| Crystal | Space group | Method | Computed bandgap energy [eV] |
|---|---|---|---|
| CaAgP | P21/m | hybrid DFT (HSE06) | 0.6 |